A neutral hafnium-on-scandium antisite defect (Hf(Sc)) in Sc3Hf5N8 (R-3m) (simulation box of 32 atoms) was studied in r2SCAN, where its density of states within about 0.4 eV of the Fermi level equals 0.261 states/eV per atom.